First-principles data

## WFeB (No. 189)
r2SCAN results
PDOS(E_F) of tungsten 5d orbitals per eV per atom of W: 0.41
PDOS(E_F) of iron 3d orbitals per eV per atom of Fe: 0.54
PDOS(E_F) of boron 2p orbitals per eV per atom of B: 0.086

## Ba3Ag3Au (No. 12)
r2SCAN results
PDOS(E_F) of barium 5d orbitals per eV per atom of Ba: 0.91
PDOS(E_F) of silver 4d orbitals per eV per atom of Ag: 0.028
PDOS(E_F) of gold 5d orbitals per eV per atom of Au: 0.048